* Ho8CoGa3 (#186): DFT-r2SCAN (remark: 4f levels left out) computed band gap 0.00 eV
* Sc5Ni2Al4 (#55): DFT-r2SCAN volume 17.8 Å³/atom
* BaLa2IrO6(O2) (#10): DFT-r2SCAN hole mass (along b) 2.7 m_e, hole mass (at 10° from a) 3.0 m_e, hole mass (at 10° from the normal to the ab plane) 7.8 m_e
* Na2AgCdCl5 (#36): r2SCAN+rVV10 energy of formation -1.54 eV/atom
* SrPu(BO3)2 (#148): r2SCAN+U site moments (Pu) 3.60 μB
* Sr2Ir4Ga3Ge (P-4m2): DFT-r2SCAN mean Bader charge (Sr) 1.42 e, mean Bader charge (Ir) -1.16 e, mean Bader charge (Ga) 0.49 e, mean Bader charge (Ge) 0.34 e
* RbLiBr2 (Cmcm): r2SCAN+rVV10 bulk over shear modulus 2.35, longitudinal sound speed 2.91 km/s, transverse sound speed 1.52 km/s, mean sound speed 1.70 km/s, Debye temperature 162 K, minimum lattice thermal conductivity 0.34 W/(m K)
* BaSc2P2 (I4/mmm): r2SCAN+rVV10 states at the Fermi level 0.40 per eV per atom
* Ba2Ca2Bi2Se (#139): r2SCAN+rVV10 energy above hull 34 meV/atom, cohesive energy 3.84 eV/atom, density 5.36 g/cm³, formation energy with spin-orbit coupling -1.442 eV/atom
* C14H16Cl2GaNP2S2 (P-1): r2SCAN+rVV10 mean Bader charge (Cl) -0.63 e
* LaCeN2I (#11): r2SCAN+rVV10 mean electron mass 12.00 m_e
* LiBa2Pd4Bi3 (P-4m2): r2SCAN+rVV10 electrons per atom (filled shells, Ba 5p) 6.0, band centre from the Fermi level (filled shells, Ba 5p) -13.64 eV, electrons per atom (filled shells, Pd 4d) 9.5, band centre from the Fermi level (filled shells, Pd 4d) -2.82 eV, electrons per atom (filled shells, Bi 6s) 1.7, band centre from the Fermi level (filled shells, Bi 6s) -11.14 eV